Calculated properties

monoclinic HfO2 (P21/c), Co on Hf's site, charge -2, 3 unpaired electrons, no free-carrier scattering, 1e20 defects/cm³, averaged over directions / r²SCAN + T-matrix and Boltzmann transport (remark: this method missed its lab check on dopants that give free carriers; the defect's scattering is probably a little low; leaves out scattering by the defect's spin or reorientation; the host's anharmonic force constants fit less well than usual) / lattice thermal conductivity κ<sub>L</sub> at 300 K including only the force-constant perturbation of the defect: 10.3 W/(m·K)
zinc-blende BP (F-43m), interstitial Ti, charge +1, 3 unpaired electrons, no free-carrier scattering / r²SCAN + T-matrix and Boltzmann transport (remark: this method missed its lab check on dopants that give free carriers; leaves out scattering by the defect's spin or reorientation) / κ<sub>lat</sub>(300 K) at a defect concentration of 1×10¹⁷ cm⁻³: 471 W/(m·K) / κ<sub>ph</sub> (T = 300 K, n<sub>def</sub> = 1 × 10¹⁸ cm⁻³): 459 W/(m·K) / phonon thermal conductivity at 300 K and a defect density of 1 × 10¹⁹ cm⁻³: 374 W/(m·K) / lattice contribution to the thermal conductivity at 300 K with 1 × 10²⁰ defects per cm³: 183 W/(m·K) / lattice thermal conductivity (LTC) with 1 × 10^21 defects/cm^3 at T = 300 K: 63.8 W/(m·K)
diamond-cubic Ge (Fd-3m), interstitial B, charge -1, no free-carrier scattering, 1e20 defects/cm³ / PBEsol (partly with r²SCAN force constants) + T-matrix and Boltzmann transport (remark: the same calculation in r2SCAN missed its lab check on dopants that give free carriers; rough, as its electronic state depends on the k-points; the host's gap nearly or wholly closes in this functional; sensitive to a small gap between the defect's levels) / phonon thermal conductivity at 300 K including only the defect's force-constant perturbation and not its mass: 25.3 W/(m·K)
aluminum nitride AlN, Co atom occupying an Al lattice site, defect conc. 1E20/cm3, q = +1, 5 unpaired e⁻, excl. free-carrier scattering / PBEsol (partly with r²SCAN force constants) + T-matrix and Boltzmann transport (remark: the same calculation in r2SCAN missed its lab check on dopants that give free carriers; the defect's scattering is probably a little low; leaves out scattering by the defect's spin or reorientation) / phonon thermal conductivity normal to the c-axis at 300 K: 171 W/(m·K) / lattice thermal conductivity along the c axis at 300 K: 164 W/(m·K)
corundum-type Ga<sub>2</sub>O<sub>3</sub>, interstitial Ni atom, defect conc. 1E20/cm3, q = +2, 2 unpaired e⁻, excl. free-carrier scattering / PBEsol (partly with r²SCAN force constants) + T-matrix and Boltzmann transport (remark: the same calculation in r2SCAN missed its lab check on dopants that give free carriers; the defect's scattering is probably a little low; leaves out scattering by the defect's spin or reorientation) / phonon thermal conductivity normal to the c-axis at 300 K: 12.2 W/(m·K) / lattice thermal conductivity along the c axis at 300 K: 12.7 W/(m·K)
4H-SiC (P6<sub>3</sub>mc), Na atom occupying a C lattice site, 4H, Na_C(h), off-center and interstitial-plus-vacancy-like, charge +2, 1 unpaired electron, [Na_C] = 1e20 cm⁻³, free-carrier scattering not included, direction-averaged value / HSE06 (partly with r²SCAN force constants) + T-matrix and Boltzmann transport (remark: the same calculation in r2SCAN missed its lab check on dopants that give free carriers; the defect's scattering is probably a little low; leaves out scattering by the defect's spin or reorientation; may not be converged in the phonon mesh; from a small supercell, whose images affect the defect strongly; rough, as a distortion around the defect is nearly unstable) / lattice thermal conductivity κ<sub>L</sub> at 300 K including only the force-constant perturbation of the defect: 143 W/(m·K)
zinc indium gallium oxide ZnInGaO<sub>4</sub> (R3m), As atom occupying an O lattice site, ordered model, neutral defect with 1 unpaired electron, O site with 1 Ga and 3 Zn nearest neighbors, defect density 1e20 cm⁻³, orientational average / PBEsol (partly with r²SCAN force constants) + T-matrix and Boltzmann transport (remark: the same calculation in r2SCAN missed its lab check; leaves out scattering by the defect's spin or reorientation; the real, disordered material conducts heat much less well) / lattice thermal conductivity at 300 K with defect scattering from the mass difference only: 21.2 W/(m·K) / lattice thermal conductivity κ<sub>L</sub> at 300 K including only the force-constant perturbation of the defect: 13.9 W/(m·K)
zinc-blende ZnSe (F-43m), C on Se's site, charge -2, no free-carrier scattering, 1e20 defects/cm³ / PBEsol (partly with r²SCAN force constants) + T-matrix and Boltzmann transport (remark: the same calculation in r2SCAN missed its lab check on dopants that give free carriers; the defect's scattering is probably a little low) / phonon thermal conductivity at 300 K with mean free paths limited to 20 nm by boundary scattering: 3.14 W/(m·K) / phonon thermal conductivity at 300 K with mean free paths limited to 100 nm by boundary scattering: 6.03 W/(m·K) / phonon thermal conductivity at 300 K with mean free paths limited to 1000 nm by boundary scattering: 10.7 W/(m·K)
C (Fd-3m), interstitial Cu, charge -2, 1 unpaired electron, no free-carrier scattering / PBEsol (partly with r²SCAN force constants) + T-matrix and Boltzmann transport (remark: the same calculation in r2SCAN missed its lab check on dopants that give free carriers; leaves out scattering by the defect's spin or reorientation; rough, as it's largely extrapolated to long waves; from a small supercell, whose images affect the defect strongly) / lattice thermal conductivity (LTC) with 1 × 10^21 defects/cm^3 at T = 300 K: 72.8 W/(m·K)
β-Si3N4 (P63/m), K on Si's site, charge -3, K relaxed off the site, like an interstitial beside a vacancy, no free-carrier scattering, 1e20 defects/cm³, averaged over directions / HSE06 (partly with r²SCAN force constants) + T-matrix and Boltzmann transport (remark: the same calculation in r2SCAN missed its lab check on dopants that give free carriers; this method makes the pure crystal's conductivity far too high; rough, as a distortion around the defect is nearly unstable) / lattice thermal conductivity at 300 K with defect scattering from the mass difference only: 190 W/(m·K)
monoclinic ZrO<sub>2</sub> (P2<sub>1</sub>/c), As atom occupying an O lattice site, threefold-coordinated O site, charge state +5, As relaxed off-site into an interstitial–vacancy-like configuration, free-carrier scattering neglected, defect concentration 1×10²⁰ cm⁻³, directionally averaged / r²SCAN + T-matrix and Boltzmann transport (remark: this method missed its lab check on dopants that give free carriers; the defect's scattering is probably a little low; the host's anharmonic force constants fit less well than usual) / phonon thermal conductivity at 300 K with mean free paths limited to 20 nm by boundary scattering: 3.89 W/(m·K) / phonon thermal conductivity at 300 K with mean free paths limited to 100 nm by boundary scattering: 5.12 W/(m·K) / phonon thermal conductivity at 300 K with mean free paths limited to 1000 nm by boundary scattering: 6.45 W/(m·K)
AlSb (F-43m), Si on Al's site, charge -1, Si relaxed off the site, like an interstitial beside a vacancy, no free-carrier scattering / PBEsol (partly with r²SCAN force constants) + T-matrix and Boltzmann transport (remark: the same calculation in r2SCAN missed its lab check on dopants that give free carriers; the defect's scattering is probably a little low; from a small supercell, whose images affect the defect strongly) / κ<sub>lat</sub>(300 K) at a defect concentration of 1×10¹⁷ cm⁻³: 40.5 W/(m·K) / κ<sub>ph</sub> (T = 300 K, n<sub>def</sub> = 1 × 10¹⁸ cm⁻³): 38.5 W/(m·K) / phonon thermal conductivity at 300 K and a defect density of 1 × 10¹⁹ cm⁻³: 28.8 W/(m·K) / lattice contribution to the thermal conductivity at 300 K with 1 × 10²⁰ defects per cm³: 13.6 W/(m·K) / lattice thermal conductivity (LTC) with 1 × 10^21 defects/cm^3 at T = 300 K: 5.25 W/(m·K)
indium arsenide InAs, La atom occupying an In lattice site, neutral defects at 1e20 cm⁻³ / r²SCAN + T-matrix and Boltzmann transport (remark: this method missed its lab check; the host's gap nearly or wholly closes in this functional) / lattice thermal conductivity at 300 K with defect scattering from the mass difference only: 23.1 W/(m·K) / lattice thermal conductivity κ<sub>L</sub> at 300 K including only the force-constant perturbation of the defect: 10.2 W/(m·K)
gallium arsenide GaAs, Cr atom occupying a Ga lattice site, defect conc. 1E20/cm³, zero charge, 3 unpaired e⁻ / r²SCAN + T-matrix and Boltzmann transport (remark: this method missed its lab check; leaves out scattering by the defect's spin or reorientation; rough, as its electronic state depends on the k-points) / lattice thermal conductivity at 300 K with defect scattering from the mass difference only: 41.2 W/(m·K) / lattice thermal conductivity κ<sub>L</sub> at 300 K including only the force-constant perturbation of the defect: 17.2 W/(m·K)
BN (F-43m), interstitial W, neutral, 1e20 defects/cm³ / HSE06 (partly with r²SCAN force constants) + T-matrix and Boltzmann transport (remark: the same calculation in r2SCAN missed its lab check; from a small supercell, whose images affect the defect strongly) / phonon thermal conductivity at 300 K including only the defect's force-constant perturbation and not its mass: 238 W/(m·K)
tetragonal GeO<sub>2</sub>, C atom occupying an O lattice site, orientation-averaged, 1E20 defects/cm3, defect charge -1 e, 1 unpaired e⁻, free-carrier scattering not included / r²SCAN + T-matrix and Boltzmann transport (remark: this method missed its lab check on dopants that give free carriers; the defect's scattering is probably a little low; leaves out scattering by the defect's spin or reorientation) / phonon thermal conductivity at 300 K with mean free paths limited to 20 nm by boundary scattering: 14.2 W/(m·K) / phonon thermal conductivity at 300 K with mean free paths limited to 100 nm by boundary scattering: 25.7 W/(m·K) / phonon thermal conductivity at 300 K with mean free paths limited to 1000 nm by boundary scattering: 39.6 W/(m·K)
wurtzite ZnO (P63mc), Ce on Zn's site, charge +2, no free-carrier scattering, 1e20 defects/cm³, averaged over directions / PBEsol (partly with r²SCAN force constants) + T-matrix and Boltzmann transport (remark: the same calculation in r2SCAN missed its lab check on dopants that give free carriers) / lattice thermal conductivity at 300 K with defect scattering from the mass difference only: 35.5 W/(m·K)
corundum (Al<sub>2</sub>O<sub>3</sub>), Hf atom occupying an Al lattice site, charge state -1, free-carrier scattering neglected, defect concentration 1 × 10²⁰ cm⁻³, directionally averaged / r²SCAN + T-matrix and Boltzmann transport (remark: this method missed its lab check on dopants that give free carriers; the defect's scattering is probably a little low; may not be converged in the phonon mesh) / lattice thermal conductivity κ<sub>L</sub> at 300 K including only the force-constant perturbation of the defect: 29.1 W/(m·K)
Si, I substitutional, charge state +2, 1 unpaired electron, free-carrier scattering neglected / PBEsol (partly with r²SCAN force constants) + T-matrix and Boltzmann transport (remark: the same calculation in r2SCAN missed its lab check on dopants that give free carriers; leaves out scattering by the defect's spin or reorientation; from a small supercell, whose images affect the defect strongly) / κ<sub>lat</sub>(300 K) at a defect concentration of 1×10¹⁷ cm⁻³: 130 W/(m·K) / κ<sub>ph</sub> (T = 300 K, n<sub>def</sub> = 1 × 10¹⁸ cm⁻³): 122 W/(m·K) / phonon thermal conductivity at 300 K and a defect density of 1 × 10¹⁹ cm⁻³: 94.3 W/(m·K) / lattice contribution to the thermal conductivity at 300 K with 1 × 10²⁰ defects per cm³: 46.7 W/(m·K)
cassiterite (SnO<sub>2</sub>), Cu atom occupying a Sn lattice site, defect conc. 1E20/cm3, q = -1, 2 unpaired e⁻, excl. free-carrier scattering / r²SCAN + T-matrix and Boltzmann transport (remark: this method missed its lab check on dopants that give free carriers; the defect's scattering is probably a little low; leaves out scattering by the defect's spin or reorientation) / phonon thermal conductivity normal to the c-axis at 300 K: 35.4 W/(m·K) / lattice thermal conductivity along the c axis at 300 K: 50.2 W/(m·K)
bixbyite In<sub>2</sub>O<sub>3</sub> (Ia-3), interstitial C atom, charge state +4, free-carrier scattering neglected / r²SCAN + T-matrix and Boltzmann transport (remark: this method missed its lab check on dopants that give free carriers; the defect's scattering is probably a little low; rough, as it's largely extrapolated to long waves) / lattice thermal conductivity (LTC) with 1 × 10^21 defects/cm^3 at T = 300 K: 4.25 W/(m·K)
zinc blende GeSi, Sr atom occupying a Si lattice site, ordered structure, neutral defect, Sr relaxed off-site, resembling an interstitial–vacancy pair, defect concentration 1×10²⁰ cm⁻³ / r²SCAN + T-matrix and Boltzmann transport (remark: this method missed its lab check; rough, as its electronic state depends on the k-points; the real, disordered material conducts heat much less well; rough, as an atom is too loosely held to be harmonic; sensitive to a small gap between the defect's levels) / phonon thermal conductivity at 300 K with mean free paths limited to 20 nm by boundary scattering: 6.35 W/(m·K) / phonon thermal conductivity at 300 K with mean free paths limited to 100 nm by boundary scattering: 11.0 W/(m·K) / phonon thermal conductivity at 300 K with mean free paths limited to 1000 nm by boundary scattering: 16.0 W/(m·K)
wurtzite GaN (P63mc), Pb on Ga's site, charge -1, no free-carrier scattering, 1e20 defects/cm³, averaged over directions / PBEsol (partly with r²SCAN force constants) + T-matrix and Boltzmann transport (remark: the same calculation in r2SCAN missed its lab check on dopants that give free carriers; the defect's scattering is probably a little low) / phonon thermal conductivity at 300 K with mean free paths limited to 20 nm by boundary scattering: 14.9 W/(m·K) / phonon thermal conductivity at 300 K with mean free paths limited to 100 nm by boundary scattering: 29.8 W/(m·K) / phonon thermal conductivity at 300 K with mean free paths limited to 1000 nm by boundary scattering: 46.0 W/(m·K)
zinc telluride ZnTe, Ge atom occupying a Te lattice site, q = -2, n<sub>def</sub> = 1 × 10²⁰ cm⁻³, no scattering by free carriers / PBEsol (partly with r²SCAN force constants) + T-matrix and Boltzmann transport (remark: the same calculation in r2SCAN missed its lab check on dopants that give free carriers; the change in the bonds probably reaches beyond the atoms calculated) / lattice thermal conductivity at 300 K with defect scattering from the mass difference only: 20.0 W/(m·K)